formula & symmetry & case & functional & result \\
\hline
Ge5Si9 & R3m & +1.5% uniaxial strain along [0001] & PBE & mean electron mass 0.27 m_e \\
CdCoF4 & Cmmm & +3% shear strain between [001] and [100] & PBEsol & mean distance to the nearest neighbour 2.053 Å; shortest distance from Co to its first shell of neighbours 1.986 Å; longest distance from Co to its first shell of neighbours 2.077 Å \\
ordered AlSe$_{0.5}$S$_{0.5}$ & P$\bar{6}$m2, hexagonal & - & PET-OMAD-S+D3(BJ) (machine-learned potential) & lowest optical phonon at the zone centre (negative if imaginary) -89.18 cm⁻¹ \\
ordered WS$_{0.5}$Se$_{1.5}$ & P3m1, trigonal & - & HSE06@PBE & computed band gap 1.24 eV \\